When tetragonal AgGaS2 (temperature: 300) is calculated with Boltzmann equation in r2SCAN, the mean lattice thermal conductivity at 300 K by the Boltzmann equation in r2SCAN is 1.05 W/(m K). Experimentally, it has a thermal conductivity of 1.5 W/(m K) (chalcopyrite). When kesterite-type Cu2ZnSiS4 (temperature: 300, bands: hse06, carriers: holes, doping: 19) is calculated with AMSET (r2SCAN's bands fitted to HSE06's, with spin-orbit coupling), the mobility of holes at 300 K by AMSET along the second-best axis is 23 cm²/(V s), the share of polar phonons in the pure crystal's scattering of holes at 300 K is 90 %, the rate at which polar phonons scatter holes in the pure crystal at 300 K is 48.4 per ps, the conductivity with 10¹⁹ holes per cm³ at 300 K by AMSET is 22 S/cm and the Seebeck coefficient with 10¹⁹ holes per cm³ at 300 K by AMSET is 470 μV/K. We ran r2SCAN+rVV10 on BaAl2TeI6 (P1) and found that its energy above competing phases is 26 meV/atom. We ran DFT (PBE) on Rh6PbAs4 (P-6m2, #187) and found that its density is 10.55 g/cm³, its energy above competing phases is 18 meV/atom, its cohesive energy is 4.87 eV/atom and its states at Fermi level is 0.61 per eV per atom. When Tl2MgSiSe4 (P4/nbm, #125) is calculated with r2SCAN+rVV10, the density is 6.10 g/cm³, the energy above competing phases is 36 meV/atom and the cohesive energy is 3.51 eV/atom. We ran DFT (r2SCAN) on chalcopyrite BeCN2 and found that its density is 3.34 g/cm³ and its cohesive energy is 5.71 eV/atom. When NaAgAl2Cl8 (I-4, #82) is calculated with at 0 K, r2SCAN+rVV10, the largest clamped Pockels coefficient r is 2.40 pm/V, the clamped n³r in the best direction is 12.0 pm/V and the largest clamped n³r over the permittivity along the field is 1.66 pm/V. We ran isotropic Eliashberg theory in PBEsol on Ca2AlGe2 (P4/mbm) and found that its superconducting temperature by isotropic Eliashberg theory is 6.6 K.